Computed values

[DFT (r2SCAN)] Cs2LiIrH6 in P-3m1: valence-band hole effective mass within the ab plane = 16 mₑ, hole effective mass along the c axis = 27 mₑ
[DFT (r2SCAN)] Ce3Si6N11 in P4bm: dE_g/dP = -16.6 meV/GPa, calculated bandgap volume deformation potential α_V = 2.64 eV, calculated a_V (lowest direct gap) = 2.64 eV, relative change in magnetic moment per unit volumetric strain, (dM/M)/(dV/V) = 0.12, bulk modulus (K) = 160 GPa
[DFT (r2SCAN)] Mg4InGa2 in P1: mean Bader charge on magnesium atoms = 1.45 e, mean Bader charge on indium atoms = -1.86 e, mean Bader charge on gallium atoms = -1.96 e
[DFT (r2SCAN)] Li2V2Se3S in P3m1: mean atomic volume = 17.1 Å³/atom
[DFT (r2SCAN)] KNa(OH)2 in I4/mcm: E_above_hull = 15 meV atom⁻¹, E_coh per atom = 3.47 eV atom⁻¹, theoretical density = 2.25 g cm⁻³
[r2SCAN+U] LaAcCr2O8 in I-4m2: closest Cr–O contact distance = 1.70 Å, closest La–O contact distance = 2.51 Å, closest Ac–O contact distance = 2.54 Å
[hybrid DFT (HSE06)] RbNaPuCl6 in P-31c: calculated smallest direct gap = 2.99 eV
[r2SCAN+rVV10] Y3Bi2As in P-3m1: calculated bandgap energy = 0.00 eV
[DFT (r2SCAN)] Y5P4Te in Immm: mean Bader charge on yttrium atoms = 1.82 e, mean Bader charge on phosphorus atoms = -1.93 e, mean Bader charge on tellurium atoms = -1.39 e
[DFT (r2SCAN)] V3GaC in Cmcm: intraband plasma frequency = 2.65 eV, rms band velocity at the Fermi level = 2.46 ×10⁵ m/s, bulk resistivity × electron mean free path = 18.7 ×10⁻¹⁶ Ω m², ω_p,min = 2.05 eV, maximum plasma frequency = 2.94 eV, product of bulk resistivity and mean free path (ρ_0λ) along the optimal axis = 15.5 ×10⁻¹⁶ Ω m²
[DFT (r2SCAN)] Ca2NpTaN5 in Cmc21: absolute local spin moment on Np including SOC = 1.01 μB
[r2SCAN+SOC] Fr3IF2 in Immm: valence-band spin splitting Δ_v = 0.00 meV, coefficient α of the SOC-induced valence-band spin splitting = 0.00 eV Å, conduction-band spin splitting Δ_c = 0.00 meV, conduction-band spin-splitting constant α = 0.00 eV Å
[DFT (r2SCAN)] Pa3UN7 in Cmcm: electron mass parallel to the c-axis = 7.2 mₑ, electron effective mass along the a axis = 19 mₑ, effective mass of electrons along the crystallographic b axis = 20 mₑ
[DFT (r2SCAN)] LaIrIn3 in Pnma: mean La Bader volume = 24.7 Å3, mean Ir Bader volume = 25.1 Å3, mean In Bader volume = 23.7 Å3
[DFT (r2SCAN)] Ca4RhAu2 in R-3m: mean Ca Bader volume = 15.2 Å3, mean Rh Bader volume = 30.3 Å3, mean Au Bader volume = 43.2 Å3
[DFT (r2SCAN)] MgRh2Al2 in P4/mbm: per-atom electron population of the occupied Rh(4d) states = 8.6, centre of gravity of the occupied Rh 4d states with respect to the Fermi energy = -2.80 eV, per-atom electron population of the occupied Al(3p) states = 2.3, centre of gravity of the occupied Al 3p states with respect to the Fermi energy = -3.81 eV
[DFT (r2SCAN)] Rb2Co2PdS4 in C2/m: mean atomic volume = 23.3 Å³/atom
[r2SCAN+rVV10] Ga3HfCl7 in Cm: enthalpy of formation = -1.42 eV atom⁻¹
[r2SCAN+rVV10] Mn3Si2Te6 in P-31c: E_above_hull = 30 meV atom⁻¹, E_coh per atom = 3.51 eV atom⁻¹, theoretical density = 5.40 g cm⁻³, energy of formation including the spin-orbit interaction = -0.316 eV atom⁻¹
[r2SCAN+rVV10] C16H14CaO8 in C2/c: mean atomic volume = 10.1 Å³/atom
[r2SCAN+rVV10] K2PuHfSe4 in P2/m: net magnetization = 0.72 μB per atom
[DFT (r2SCAN)] CaSiP2 in C2/c: mean Bader charge on calcium atoms = 1.48 e, mean Bader charge on silicon atoms = 2.11 e, mean Bader charge on phosphorus atoms = -1.79 e
[DFT (r2SCAN)] Pd2Cu2Sb in R-3m: perceptual lightness L* = 74, a* coordinate in CIELAB color space = 8, yellowness (b*) = 8, C* (CIELAB color) = 11
[DFT (r2SCAN)] Sc2Pd4ZnSn in R-3m: per-atom electron population of the occupied Sc(3d) states = 1.8, centre of gravity of the occupied Sc 3d states with respect to the Fermi energy = -2.68 eV, per-atom electron population of the occupied Pd(4d) states = 9.4, centre of gravity of the occupied Pd 4d states with respect to the Fermi energy = -3.47 eV, per-atom electron population of the occupied Zn(3d) states = 10, centre of gravity of the occupied Zn 3d states with respect to the Fermi energy = -7.25 eV
[r2SCAN shifted to the HSE06 gap] Sr2Cu2S3 in C2/m: n_∞ = 2.47, high-frequency dielectric constant ε_∞ = 6.12, index of refraction at 589 nm = 2.67, Δn(λ → ∞) = 0.084, Δn(589 nm) = 0.116, optical absorption edge at 1 μm⁻¹ (direct transitions only) = 2.54 eV
[DFT (r2SCAN)] YIn2 in I41/amd: mean Bader charge on yttrium atoms = 1.44 e, mean Bader charge on indium atoms = -0.72 e
[DFT (r2SCAN)] TaWMo in I4mm: EFG V_zz (Mo) = 0.51 ×10²¹ V/m², Mo-site field-gradient asymmetry parameter = 0.00, Mo quadrupolar coupling constant C_Q (absolute value) = 0.274 MHz, highest nuclear quadrupole resonance frequency of molybdenum = 0.082 MHz
[DFT (r2SCAN)] La5Sc4Ag4 in I4/m: density of states at the Fermi energy = 0.81 per eV per atom
[DFT (r2SCAN)] K2NaIrF6 in Fm-3m: m*_DOS (electrons) = 4.0 mₑ, effective density of states in the conduction band at 300 K = 2e+20 cm^-3, energy of the next conduction band above the lowest one = 0.36 eV, effective mass of holes = 9.5 mₑ, valence band DOS mass = 28 mₑ, hole effective density of states (Nv) at 300 K = 3.8e+21 cm^-3
[DFT (r2SCAN)] ordered SrCu2Sn1.5Ge0.5 in P-4m2: density of states at the Fermi energy = 0.39 per eV per atom
[DFT (r2SCAN)] AgAuSn4 in P2/m: width of the hyperbolic region = 0.00 eV, mean interband ε″ (800–2500 nm) = 48
[r2SCAN+rVV10] C9H11AlO2Se in P-1: enthalpy of formation = -0.28 eV atom⁻¹